DFT results

monoclinic HfO2 (P2_1/c), Zr-for-Hf substitution paired with a F-for-O substitution, charge 0, spin 1/2, on the O site with 3 Hf at a mean 2.08 Å, about C1 symmetry, nucleus: Hf with 7 O at 2.06 to 2.24 Å, 3.36 Å from the atom with the most spin by HSE06 (remark: hardly checked against measurements for such a metal; the isotropic part lacks core polarization) -> isotropic ¹⁷⁷Hf hyperfine coupling a -8.57 MHz, axial ¹⁷⁷Hf hyperfine coupling b (A∥ = a + 2b) 2.03 MHz